{"formula": "Hf3Ge", "sg": "P42/n", "case": "N_i", "xc": "r2SCAN", "binding energy of one added N atom [eV]": 2.65, "volume that one added N atom takes up [Å³]": 5.1, "change of the cell's net moment with one N atom added [μB]": 0.00}